First-principles data

compound & space group & system & method & remark & result & observed \\
\hline
Ag4 La1 Zn1 & Cmmm & - & SCAN+rVV10 & - & density of electronic states g(E) within roughly 0.2 eV on either side of the Fermi level 0.543 states/eV per atom & - \\
Al1 N2 Ti7 & Fm-3m & - & WC & - & density of electronic states g(E) within roughly 0.2 eV on either side of the Fermi level 1.019 states/eV per atom & - \\
Cl4 In1 Mo1 O1 & C2 & - & LDA & doubtful & volume 20.4 Å^3/atom & - \\
In4AsPBi2 & I-4 & +1.5% biaxial strain in the (001) plane & PET-MAD-S 1.6 (machine-learned potential) & without LO-TO splitting & top zone-centre optical mode 282 1/cm & - \\
B1 C1 Rh6 Sm2 & Fm-3m & - & PBEsol & - & magnetization M 0.98 Bohr magnetons per atom & - \\
Cd2 O4 Sn1 & Imma & lattice parameters set to Mg$_2$SnO$_4$ values & HSE06 & - & calculated band gap 2.49 eV & - \\
Ir1 Nb1 Pt1 Rh1 & Pmmm & - & HSE06 & - & lowest zone-center optical phonon frequency (negative if imaginary) 117.7 1/cm & - \\
Hf1 Pt1 S3 Se1 & Cm & - & optB88-vdW & doubtful: the gap is so narrow that the bands may be inverted & electron band mass 0.44 m_0 & - \\
Ag2 B2 Se1 Te3 & C2 & under biaxial strain of -1.5% in the (001) plane & r2SCAN & doubtful & average high-frequency dielectric constant 9.906; directionally averaged long-wavelength refractive index 3.147 & - \\
Cd2 Hg2 Te5 Zn1 & Cm & - & PBEsol & without LO-TO splitting & top zone-centre optical mode 174 1/cm & - \\
Cu1 In1 Sn2 & P4/mmm & lattice parameters set to Ag$_2$CuIn values & r2SCAN & - & avg. NN distance r$_{NN}$ 2.821 angstrom; average Sn-site bond length (12 nearest neighbors) 2.883 angstrom & - \\
orthorhombic Sb2Se3 & Pnma & -1% biaxial strain in the (010) plane & r2SCAN+D4 & - & calculated E$_g$ (direct) 1.107 eV & unstrained Sb2Se3 (orthorhombic, Pnma): smallest direct gap = 1.17 eV (298 K) \\
Pb5 S4 Te1 & C2/m & - & HSE06 & - & calculated band gap 0.93 eV & - \\
WAl & P4/nmm & - & OFR2 & - & density of electronic states g(E) within roughly 0.2 eV on either side of the Fermi level 0.453 states/eV per atom; mean magnitude of the group velocity on the Fermi surface 4.709 10⁵ m/s & - \\
CaEu2La3Zn3In3 & Imm2 & - & r2SCAN & - & ΔH$_f$ -0.47 eV atom⁻¹ & - \\
Cu2 Hg1 S1 Se3 Sn1 & Cm & - & PET-MAD-S 1.6 (machine-learned potential) & - & ΔH$_f$ -0.35 eV atom⁻¹ & - \\
Ag2 B1 Mg2 Pt4 & I4/mmm & - & PBEsol & - & volume 15.0 Å^3/atom & - \\
In4NSbPAs & Cm & +1.5% uniaxial strain along [010] & r2SCAN & - & first-shell P bond distance (max.) 2.595 angstrom; average Poisson strain -0.431 % & - \\
Cd1 Ga2 Zr1 & P4/mmm & - & LDA & doubtful: it includes the strain energy of another functional's geometry & ΔH$_f$ -0.44 eV atom⁻¹ & - \\
Mn1 Pd2 & Immm & - & AM05 & not the ground state & magnetization M 1.50 Bohr magnetons per atom & - \\
Al1 B1 N2 & R3m & - & PBEsol & - & θ$_D$ from elastic constants 1081 K & - \\
Au1 Cu1 Ge2 La1 & F222 & - & PBEsol & - & density of electronic states g(E) within roughly 0.4 eV on either side of the Fermi level 0.269 states/eV per atom & - \\
CdHgS2 & R3m & on the lattice of CdHgSe2 & HSE06 & - & calculated E$_g$ (direct) 0.835 eV & - \\
Ru1 Ti2 & Cmcm & - & r2SCAN & - & ΔH$_f$ -0.59 eV atom⁻¹ & - \\
Ir1 Ti5 & P4/mmm & - & PBEsol & - & B$_0$ 142 GPa & - \\
Heusler ScAu$_2$Al & - & - & r2SCAN & doubtful: two programs disagree under PBEsol & electrical resistivity at 300 K 41.4 μΩ cm & - \\
Be2 P3 Sb1 Sn2 & C2 & - & PET-MAD-S 1.6 (machine-learned potential) & without LO-TO splitting & top zone-centre optical mode 552 1/cm & - \\
B2 La1 Mo2 N1 & I4/mmm & - & r2SCAN & - & ρ 7.446 g/cm³; avg. NN distance r$_{NN}$ 1.957 angstrom; a 3.706 angstrom; lattice parameter c 11.90 angstrom; average Mo-site bond length (4 nearest neighbors) 2.411 angstrom & - \\
Nb2GaC MAX phase & P63/mmc & -0.75% biaxial strain in the (0001) plane & LDA & - & density of electronic states g(E) within roughly 0.2 eV on either side of the Fermi level 0.430 states/eV per atom & - \\
Ag1 Ru2 W1 & Cmcm & - & PBEsol & without LO-TO splitting & top zone-centre optical mode 247 1/cm & - \\
Al1 Cu4 Mo1 & Cmmm & - & HISS+SOC & - & density of electronic states g(E) within roughly 0.2 eV on either side of the Fermi level 0.338 states/eV per atom & - \\
Te2 Ti1 & P6$_3$mc & - & optPBE-vdW & - & ΔH$_f$ -0.71 eV atom⁻¹ & Te2 Ti1 (P-3m1): formation enthalpy = -0.736 eV/atom \\